Simulation summary

Q: What does DFT-r2SCAN give for Sr2HfZrO6 (P4/m)?
A: The hole conductivity effective mass (directional harmonic mean) is 1.250 m_0, the isotropic shear modulus μ (Hill approximation) is 103.1 GPa, the Young's modulus (Voigt–Reuss–Hill average) is 255.5 GPa, the largest normal-mode wavenumber at the simulation cell's Brillouin-zone center is 792.0 cm^-1, the median of the optical transition energies is 9.188 eV and the polycrystalline Poisson's ratio ν (Hill average) is 0.240.

Q: What does optPBE-vdW give for LaY2In3Se6 (C2/m)?
A: The hole conductivity effective mass (directional harmonic mean) is 0.264 m_0 and the alloy formation enthalpy from the R-3m parent compounds YInSe2 and LaInSe2 is 3.628 meV per atom.

Task: estimate the DFT-PBEsol result for Al3GaP2As2 (P-1).
Answer: hole conductivity effective mass (directional harmonic mean) 0.252 m_0 and alloy formation enthalpy from the P21/m parent compounds Ga2PAs and Al2PAs -5.046 meV per atom

Q: What does DFT-PBEsol give for Ag2CdHg3Al2S8 (C2)?
A: The hole conductivity effective mass (directional harmonic mean) is 0.249 m_0 and the alloy formation enthalpy from the Ama2 parent compounds AgCd2AlS4 and AgHg2AlS4 is -1.144 meV per atom.

Task: estimate the DFT-r2SCAN result for triclinic Lu6In2S11O (P1).
Answer: hole conductivity effective mass (directional harmonic mean) 1.692 m_0 and alloy formation enthalpy from the R-3 parent compounds Lu3InO6 and Lu3InS6 37.47 meV per atom

Task: estimate the DFT (LDA) result for HfSnPtSe6 (Cm).
Answer: hole conductivity effective mass (directional harmonic mean) 0.407 m_0

Q: What does AM05 give for monoclinic Ba4AgAuO4F2 (C2/m) (remark: doubtful)?
A: The hole conductivity effective mass (directional harmonic mean) is 6.183 m_0.

Q: What does DFT-r2SCAN give for monoclinic SnSi5Ge8 (Cm)?
A: The hole conductivity effective mass (directional harmonic mean) is 0.136 m_0 and the alloy formation enthalpy from the C2/m parent compounds Sn3Ge4 and Si3Ge4 is 19.04 meV per atom.

Q: What does r2SCAN+rVV10 give for a 2D slab of monoclinic NaTaOCl4 (C2/m) (1-layer slab)?
A: The hole conductivity effective mass (directional harmonic mean) is 2.108 m_0.

Q: What does DFT (LDA) give for a 2D slab of monoclinic HfTeSe4 (P2/m) (number of layers: 3) (remark: doubtful)?
A: The hole conductivity effective mass (directional harmonic mean) is 0.240 m_0.

Task: estimate the DFT-PBEsol result for cubic Cs2NaScH6 (Fm-3m).
Answer: hole conductivity effective mass (directional harmonic mean) 1.010 m_0, isotropic shear modulus μ (Hill approximation) 14.65 GPa, Young's modulus (Voigt–Reuss–Hill average) 35.55 GPa, C11 33.49 GPa and C12 14.26 GPa

Task: estimate the TM result for a 2D slab of rhombohedral CoI3 (R-3) (number of layers: 2).
Answer: hole conductivity effective mass (directional harmonic mean) 0.767 m_0

Q: What does r2SCAN+D3(BJ) give for a sheet of In4S3Se3 (Pm) (1 layer)?
A: The hole conductivity effective mass (directional harmonic mean) is 0.436 m_0.

Task: estimate the PBEsol+D3(BJ) result for a 2D slab of monoclinic MgSb2F8 (C2/m) (1-layer slab).
Answer: hole conductivity effective mass (directional harmonic mean) 4.000 m_0

Q: What does DFT-PBEsol give for CdHgGeSiP4 (I-4)?
A: The hole conductivity effective mass (directional harmonic mean) is 0.210 m_0, the isotropic shear modulus μ (Hill approximation) is 39.65 GPa, the Young's modulus (Voigt–Reuss–Hill average) is 101.9 GPa, the C11 is 117.3 GPa, the C12 is 59.60 GPa and the C13 is 62.37 GPa.

Task: estimate the LDA+U result for Sc2VAsO8 (I-4m2).
Answer: hole conductivity effective mass (directional harmonic mean) 3.442 m_0

Q: What does DFT-r2SCAN give for monoclinic BaAgCuSeS (C2/m)?
A: The hole conductivity effective mass (directional harmonic mean) is 0.659 m_0.

Q: What does DFT-r2SCAN give for BiSb7O12 (P1)?
A: The hole conductivity effective mass (directional harmonic mean) is 1.254 m_0.

Task: estimate the optB88-vdW result for monoclinic HfZrSn2S8 (C2/m) (remark: doubtful: the gap is so narrow that the bands may be inverted).
Answer: hole conductivity effective mass (directional harmonic mean) 0.697 m_0

Task: estimate the WC result for trigonal RbLiPdF6 (P312) (remark: doubtful).
Answer: hole conductivity effective mass (directional harmonic mean) 6.055 m_0

Q: What does r2SCAN+rVV10 give for triclinic MoOBrCl3 (P1) (remark: doubtful)?
A: The hole conductivity effective mass (directional harmonic mean) is 2.693 m_0.

Task: estimate the DFT-r2SCAN result for In5ScN6 (Pmm2).
Answer: hole conductivity effective mass (directional harmonic mean) 0.262 m_0

Task: estimate the MGGAC result for tetragonal Tl2CdGeS4 (I-42m).
Answer: hole conductivity effective mass (directional harmonic mean) 0.814 m_0

Task: estimate the rVV10 result for Sn2GeZnO4 (Pm).
Answer: hole conductivity effective mass (directional harmonic mean) 0.623 m_0, isotropic shear modulus μ (Hill approximation) 15.07 GPa, Young's modulus (Voigt–Reuss–Hill average) 38.04 GPa, largest normal-mode wavenumber at the simulation cell's Brillouin-zone center 599.2 cm^-1, alloy formation enthalpy from the Pm parent compounds Sn3ZnO4 and Ge3ZnO4 4.282 meV per atom and polycrystalline Poisson's ratio ν (Hill average) 0.262